Calculated properties

Calculations on GaAlNAs [R3m] with GGA-PBEsol yield a DOS within ~0.2 eV of EF of 0.162 states/eV per atom and a mean Fermi velocity ⟨vF⟩ of 5.223 10⁵ m/s.

Calculations on a (101) surface slab of MnGa (about 9 Å thick ({111} on the underlying cubic axes), with Hg for the outermost Ga) with GGA-PBE yield a DOS within ~0.2 eV of EF of 0.777 states/eV per atom, a spin polarisation in the vicinity of the Fermi level of -38.98 % and a highest spin magnetic moment among all atomic sites of 3.293 Bohr magnetons.